Pr3ZnPO4 in R-3m
functional: DFT (r2SCAN)
E_form: -2.83 eV/atom